Calculated properties

Task: estimate the DFT-HSE06 result for an Y–N defect pair (Y_Al–N_i) in wurtzite AlN in P6_3mc (most stable configuration of each charge state) (remark: not checked against measurements).
Answer: formation energy change ΔE_form at the VBM for defect charge -1 and a -1.5% hydrostatic change in cell volume 444 meV, formation energy change ΔE_form at the VBM for defect charge -1 and a +1.5% hydrostatic change in cell volume -433 meV, formation energy at -2% (001) biaxial strain relative to the unstrained crystal, charge state -1, Fermi level at the valence band maximum 1456 meV, formation energy at +2% (001) biaxial strain relative to the unstrained crystal, charge state -1, Fermi level at the valence band maximum -1397 meV, change in defect formation energy at -1% strain under uniaxial stress along [100] for charge state -1, most favorable orientation, Fermi level at the VBM 252 meV and change in defect formation energy at +1% strain under uniaxial stress along [100] for charge state -1, most favorable orientation, Fermi level at the VBM -263 meV

Q: What does DFT-HSE06 give for a Ge–Sr defect pair (Ge_Zr–Sr_Zr) in m-ZrO2 (most stable configuration of each charge state) (remark: the pair may not be bound; not checked against measurements)?
A: The formation energy change ΔE_form at the VBM for defect charge -4 and a -1.5% hydrostatic change in cell volume is 458 meV, the formation energy change ΔE_form at the VBM for defect charge -4 and a +1.5% hydrostatic change in cell volume is -414 meV, the formation energy at -2% (001) biaxial strain relative to the unstrained crystal, charge state -4, Fermi level at the valence band maximum is 1098 meV, the formation energy at +2% (001) biaxial strain relative to the unstrained crystal, charge state -4, Fermi level at the valence band maximum is -1021 meV, the ΔEf (q = -4, EF = E_VBM) at -1% strain under uniaxial stress along [100] is 261 meV and the ΔEf (q = -4, EF = E_VBM) at +1% strain under uniaxial stress along [100] is -270 meV.

Task: estimate the DFT-HSE06 result for a N–Sn defect pair (N_O–Sn_Hf) in monoclinic HfO2 (most stable configuration of each charge state) (remark: not checked against measurements).
Answer: formation energy change ΔE_form at the VBM for defect charge -1 and a -1.5% hydrostatic change in cell volume 80 meV, formation energy change ΔE_form at the VBM for defect charge -1 and a +1.5% hydrostatic change in cell volume -59 meV, formation energy at -2% (001) biaxial strain relative to the unstrained crystal, charge state -1, Fermi level at the valence band maximum 80 meV, formation energy at +2% (001) biaxial strain relative to the unstrained crystal, charge state -1, Fermi level at the valence band maximum -56 meV, ΔEf (q = -1, EF = E_VBM) at -1% strain under uniaxial stress along [100] 62 meV and ΔEf (q = -1, EF = E_VBM) at +1% strain under uniaxial stress along [100] -58 meV

Task: estimate the DFT-HSE06 result for a N–Si defect pair (N_O–Si_Al) in theta-Al2O3 (most stable configuration of each charge state) (remark: the supercell may bias an open shell's anisotropy; not checked against measurements).
Answer: formation energy change ΔE_form at the VBM for defect charge +1 and a -1.5% hydrostatic change in cell volume 8 meV, formation energy change ΔE_form at the VBM for defect charge +1 and a +1.5% hydrostatic change in cell volume -9 meV, formation energy at -2% (001) biaxial strain relative to the unstrained crystal, charge state +1, Fermi level at the valence band maximum 111 meV, formation energy at +2% (001) biaxial strain relative to the unstrained crystal, charge state +1, Fermi level at the valence band maximum -128 meV, ΔEf (q = +1, EF = E_VBM) at -1% strain under uniaxial stress along [100] 29 meV and ΔEf (q = +1, EF = E_VBM) at +1% strain under uniaxial stress along [100] -31 meV